At the r2SCAN level, LiSr3RuO6 in R-3c shows an electron mass (in the ab plane) of 6.0 m_e and an electron mass (along c) of 6.8 m_e.

According to r2SCAN+rVV10, K2MnSe2 in Ibam has an electron effective mass of 0.42 m_e.

According to r2SCAN, PtNiMn6 in P4/mmm, #123 has a mean interband ε2 from 800 to 2500 nm of 24.

According to r2SCAN, η-Co6W6C has a volume of 12.4 Å³/atom.

According to r2SCAN, RbCuNb3Cl9 in P-1 has an elastic constant (C45) of 2.8 GPa, an elastic constant (C46) of -1.0 GPa and an elastic constant (C56) of 1.3 GPa.

At the r2SCAN+U+rVV10 level, MnSrCl5 in C2/c, #15 shows an electron density of states mass of 12 m_e, an effective density of conduction states at 300 K of 1e+21 per cm³, a distance to the next conduction band of its spin of 0.00 eV, a hole mass of 1.7 m_e, a hole density of states mass of 6.1 m_e and an effective density of valence states at 300 K of 3.8e+20 per cm³.

According to r2SCAN, CuPdNb in P-6m2, #187 has an interband ε2 (3 eV) of 17 and an interband ε2 (5 eV) of 7.8.

At the r2SCAN level, RhY3B7 in Cmcm, #63 shows a volume of 11.8 Å³/atom.

At the HSE06 level, MgNiMnF6 in P-31c shows a calculated band gap of 5.44 eV.

According to r2SCAN, AlCo4Y4 in C2/m, #12 has a bulk modulus of 76 GPa.

According to r2SCAN, Pd5Se2 in C2/c, #15 has a resistivity times mean free path along worst axis of 23.6 ×10⁻¹⁶ Ω m².

At the r2SCAN+rVV10 level, AgPmFr2Br6 in Fm-3m, #225 shows a formation energy of -1.79 eV/atom.

At the r2SCAN+rVV10 level, Tl2PbAt4 in Cmmm shows a calculated least direct gap of 1.64 eV, a calculated band gap with spin-orbit coupling of 0.77 eV and a calculated least direct gap with spin-orbit coupling of 0.77 eV.

At the r2SCAN level, SrAg2SnSi in I4mm shows a nearest neighbours (Ag–Si) of 2.60 Å, a nearest neighbours (Sn–Si) of 2.60 Å and a nearest neighbours (Sr–Ag) of 3.44 Å.

At the r2SCAN level, Hf4GaPN2 in P-6m2 shows an interband ε2 (3 eV) of 20 and an interband ε2 (5 eV) of 6.4.

According to r2SCAN, Nb2La2N5 in C2/m, #12 has a daylight through a 10 nm film of 62 %, a width of hyperbolic range of 0.28 eV and a mean interband ε2 from 800 to 2500 nm of 3.9.

At the r2SCAN level, Zn2Pd5MgCa2 in P4/mbm, #127 shows a nearest neighbours (Pd–Zn) of 2.51 Å, a nearest neighbours (Mg–Pd) of 2.79 Å and a nearest neighbours (Ca–Zn) of 2.80 Å.

According to r2SCAN, Pt2RhMg in P4/mmm, #123 has a states at Fermi level with spin-orbit coupling of 0.65 per eV per atom and a cohesive energy with spin-orbit coupling of 4.81 eV/atom.

At the r2SCAN+U level, PuLa3O6Cl3 in P2_1, #4 shows an energy above hull of 81 meV/atom and a density of 6.46 g/cm³.

At the r2SCAN level, PdMgF4 in Cmmm, #65 shows a distance to the next valence band of its spin of 0.09 eV.

According to r2SCAN+U shifted to the HSE06 gap, BaWP2O8 in C2/m, #12 has a refractive index at long wavelengths of 1.79, an electronic permittivity of 3.21, a refractive index at 589 nm of 1.83, a birefringence at long wavelengths of 0.063, a birefringence at 589 nm of 0.070 and an onset of direct absorption at 1 per μm of 3.58 eV.

According to r2SCAN+U, V6O7F5 in P1 has a shear modulus of 76.0 GPa, a Young's modulus of 199 GPa, a Poisson ratio of 0.31, a density of 4.39 g/cm³, a hydrostatic bulk modulus of 166 GPa and a universal anisotropy index of 1.3.

According to r2SCAN, double perovskite IrMgSm2O6 has a shear modulus of 70.8 GPa, a Young's modulus of 188 GPa, a Poisson ratio of 0.33, a density of 8.59 g/cm³, a hydrostatic bulk modulus of 179 GPa and a universal anisotropy index of 0.63.

At the r2SCAN level, SrTi2O5 in C2 shows a shear modulus of 65.1 GPa, a Young's modulus of 169 GPa, a Poisson ratio of 0.29, a density of 4.47 g/cm³, a hydrostatic bulk modulus of 133 GPa and a universal anisotropy index of 0.83.